{"compound": "Ba3Ga4", "space_group": "Immm", "method": "r²SCAN", "μ0M [T]": 0.015, "spin polarization at the Fermi level [%]": 9}
{"compound": "C6H10NO5P", "space_group": "P-1", "method": "r2SCAN+rVV10 shifted to the HSE06 gap", "n∞": 1.67, "ε_inf": 2.78, "optical constant n at 589 nm": 1.69, "long-wavelength refractive-index anisotropy": 0.258, "optical birefringence at 589 nm": 0.284, "constringence": 35}
{"compound": "rubidium praseodymium thulium sulfide (Rb2PrTmS4)", "space_group": "P2/m, monoclinic", "method": "HSE06", "remark": "4f levels left out", "calculated direct band gap [eV]": 3.10}
{"compound": "Br6Na2RbSb", "space_group": "R3, rhombohedral", "method": "r2SCAN+rVV10", "size of the Sb NMR quadrupolar coupling CQ [MHz]": 26.2, "Sb NQR frequency ν_NQR (highest line) [MHz]": 7.86}
{"compound": "ClO3SeY", "space_group": "Pnma, orthorhombic", "method": "r²SCAN", "mean Y Bader volume [Å^3]": 12.7, "mean Se Bader volume [Å^3]": 16.5, "mean Cl Bader volume [Å^3]": 33.8, "mean O Bader volume [Å^3]": 16.1}
{"compound": "NaHgMnCl6", "space_group": "C2/c", "method": "r2SCAN+U+rVV10", "magnitude of ms(Mn) with SOC [μ_B]": 3.79}
{"compound": "LaAuS2", "space_group": "P21/m", "method": "r2SCAN+rVV10", "electron effective mass at 2° from [101] [m_0]": 0.39, "electron effective mass at 29° from the normal to the bc plane [m_0]": 0.46, "electron effective mass along [010] [m_0]": 0.69}
{"compound": "C14H12CdN6O6", "space_group": "P2_1/c, monoclinic", "method": "r2SCAN+rVV10", "heat of formation [eV/atom]": -0.35}
{"compound": "PdAuZn6", "space_group": "P4/mmm", "method": "r²SCAN", "unscreened plasma energy of the conduction electrons [eV]": 8.03, "unscreened plasma energy (minimum over polarisation directions) [eV]": 7.04, "lowest plasmon frequency [eV]": 13.04, "negative of the ratio of the real to the imaginary part of the permittivity at 633 nm": 1.2, "αs (opaque sample) [%]": 20, "T_vis of a 10 nm film [%]": 25}
{"compound": "silver copper sulfide (Ag2CuS2)", "space_group": "Immm, orthorhombic", "method": "r²SCAN", "mean net atomic charge of Ag from Bader analysis [e]": 0.37, "mean net atomic charge of Cu from Bader analysis [e]": 0.66, "mean net atomic charge of S from Bader analysis [e]": -0.70}
{"compound": "cesium lithium calcium chloride (CsLiCaCl4)", "space_group": "P2_1/m, monoclinic", "method": "r2SCAN+rVV10 shifted to the HSE06 gap", "optical absorption edge at 1 μm⁻¹ (direct transitions only) [eV]": 6.65, "calculated onset–gap separation (E_onset − E_gap) [eV]": 0.15, "optical absorption edge at 10 μm⁻¹ (direct transitions only) [eV]": 7.34, "direct-transition absorption coefficient α(589 nm) [per μm]": 0.00, "limiting efficiency of a 0.5-micrometre-thick solar cell based on the direct absorption spectrum [%]": 0.0}
{"compound": "barium nickel silicide (Ba2NiSi3)", "space_group": "Fmmm, orthorhombic", "method": "r²SCAN", "mean Ba Bader volume [Å^3]": 27.2, "mean Ni Bader volume [Å^3]": 20.0, "mean Si Bader volume [Å^3]": 24.6}
{"compound": "cobalt manganese nitride (Co3MnN4)", "space_group": "I-42m, tetragonal", "method": "r²SCAN", "remark": "metallic, and in good metals electrons carry most of the heat", "ratio of bulk modulus to shear modulus": 2.44, "longitudinal wave velocity [km s⁻¹]": 6.33, "shear-wave speed cs [km s⁻¹]": 3.26, "mean sound velocity vm [km s⁻¹]": 3.65, "Debye temperature [K]": 506, "amorphous limit of the lattice thermal conductivity [W m-1 K-1]": 1.6}
{"compound": "Hf4PdZn intermetallic", "space_group": "Cmmm, orthorhombic", "method": "r²SCAN", "zz component of the Pd electric-field-gradient tensor in its principal axis system [×10²¹ V/m²]": -5.64, "electric field gradient asymmetry η at the palladium nucleus": 0.09, "size of the Pd NMR quadrupolar coupling CQ [MHz]": 90.0, "Pd NQR frequency ν_NQR (highest line) [MHz]": 27.0, "zz component of the Zn electric-field-gradient tensor in its principal axis system [×10²¹ V/m²]": -3.91, "electric field gradient asymmetry η at the zinc nucleus": 0.18}
{"compound": "Sr2Ir3PdSi4", "space_group": "P-4m2", "method": "r²SCAN", "zz component of the Sr electric-field-gradient tensor in its principal axis system [×10²¹ V/m²]": 3.11, "electric field gradient asymmetry η at the strontium nucleus": 0.43, "size of the Sr NMR quadrupolar coupling CQ [MHz]": 23.0, "Sr NQR frequency ν_NQR (highest line) [MHz]": 3.77, "zz component of the Pd electric-field-gradient tensor in its principal axis system [×10²¹ V/m²]": 8.26, "electric field gradient asymmetry η at the palladium nucleus": 0.00}
{"compound": "CoKO6Te", "space_group": "P312, trigonal", "method": "r2SCAN+U", "mean K Bader volume [Å^3]": 20.6, "mean Co Bader volume [Å^3]": 6.5, "mean Te Bader volume [Å^3]": 8.8, "mean O Bader volume [Å^3]": 15.3}